DFT results

HSE06 run on lanthanum cobalt antimonide La3Co3Sb (P63/m, no. 176), (0001) face, 8.5 Å thick film (remark: doubtful) finished: WF = 2.87 eV
LDA+SOC run on YScCS (R3m), (11-20) surface, 8.9 Å film (remark: doubtful) finished: WF = 3.60 eV